DFT results

Q: What does transition-state theory on RPBE//r²SCAN+rVV10 give for the reaction SiH2Cl2(g) → SiHCl2* + H* (dissociative adsorption) at the two atoms of one dimer (bare Si and bare Si) on clean Si(001)-2×1 with one Ge atom just underneath the site (periodic surface cell, 2.36 nm²) (remark: r2SCAN+rVV10 missed its lab check on barriers)?
A: The decadic logarithm of the rate per available site in 1/s, from the gas phase over the barrier, at 1 Torr and 400 °C is -1.9, the decadic logarithm of the rate per available site in 1/s, from the gas phase over the barrier, at 1 Torr and 600 °C is -1.2, the decadic logarithm of the rate per available site in 1/s, from the gas phase over the barrier, at 1 Torr and 800 °C is -0.6 and the decadic logarithm of the rate per available site in 1/s, from the gas phase over the barrier, at 1 Torr and 1000 °C is -0.2.

Q: What does transition-state theory on r²SCAN+rVV10 give for the etch step (*O)2Si(CH3)2 + HCl(g) → (*O)SiCl(CH3)2 + *OH (HCl breaking the Si-O back bond) on amorphous SiO2 with a surface Si-CH3 density of 4.1 nm⁻² (attack on the 1.65 Å bond of the Si with pre-reaction bonds to O (1.64, 1.65 Å) and C (1.84, 1.85 Å), in a cell of 1.45 nm²) (remark: this method missed its lab check on barriers; may include the release of crowding strain; one patch of a glass that a learned potential made; one site of one small amorphous model)?
A: The log base 10 of the number of barrier crossings per second per open site from the gas at 25 °C and 1 Torr is -17.3, the log base 10 of the number of barrier crossings per second per open site from the gas at 250 °C and 1 Torr is -8.9, the log base 10 of the number of barrier crossings per second per open site from the gas at 600 °C and 1 Torr is -4.3, the common logarithm of the rate coefficient in s⁻¹ for crossing the barrier from the adsorbed state at 25 °C is -12.9, the common logarithm of the rate coefficient in s⁻¹ for crossing the barrier from the adsorbed state at 250 °C is -2.5 and the common logarithm of the rate coefficient in s⁻¹ for crossing the barrier from the adsorbed state at 600 °C is 3.0.

Task: estimate the transition-state theory on r²SCAN+rVV10 result for the reaction SiHCl3(g) → SiHCl2* + Cl* (dissociative adsorption; the two halves go to the two atoms of one dimer) at whichever two nearby dimer atoms give the lowest path (bare Si and bare Si) on clean Si(001)-2×1, strained by −3.0% in its plane (2.22 nm² cell) (remark: this method missed its lab check on barriers).
Answer: decadic logarithm of the rate per available site in 1/s, from the gas phase over the barrier, at 1 Torr and 400 °C 2.1, decadic logarithm of the rate per available site in 1/s, from the gas phase over the barrier, at 1 Torr and 600 °C 2.0, decadic logarithm of the rate per available site in 1/s, from the gas phase over the barrier, at 1 Torr and 800 °C 1.9, decadic logarithm of the rate per available site in 1/s, from the gas phase over the barrier, at 1 Torr and 1000 °C 1.9, log10 of the rate coefficient in s⁻¹ for crossing the barrier out of the adsorbed state at 400 °C 10.4 and log10 of the rate coefficient in s⁻¹ for crossing the barrier out of the adsorbed state at 600 °C 10.7